DFT results

When NaYbP2S6 (P-1) is calculated with r²SCAN, the mean atomic volume is 23 A^3/atom.

We ran r2SCAN+rVV10 on C<sub>14</sub>H<sub>15</sub>N<sub>3</sub>O (P2<sub>1</sub>) and found that its dE_g/dP is -145 meV/GPa, its computed V(dE_g/dV) is 1.86 eV, its computed change in the smallest direct energy gap per unit volumetric strain is 1.86 eV and its bulk modulus B is 12.8 GPa.

When BaSb<sub>2</sub>Xe<sub>5</sub>F<sub>22</sub> (Fmmm) is calculated with r²SCAN, the mean Ba Bader volume is 23.2 Å3, the mean Sb Bader volume is 8.2 Å3, the mean Xe Bader volume is 33.9 Å3 and the mean F Bader volume is 16.1 Å3.

When LiTiO(PO4) (P-1) is calculated with r²SCAN, the E<sub>form</sub> is -2.8 eV atom⁻¹.